First-principles data

When Fe on Y's site in YAG (Y3Al5O12) (Ia-3d) is calculated with DFT-HSE06, the shortest Fe–O bond length, q = +2 is 1.95 Å, the Fe dopant offset from the lattice site at q = +2 is 0.63 Å, the shortest Fe–O bond length, q = +1 is 1.96 Å, the Fe dopant offset from the lattice site at q = +1 is 0.61 Å, the shortest Fe–O bond length, q = 0 is 2.10 Å and the Fe dopant offset from the lattice site at q = 0 is 0.40 Å.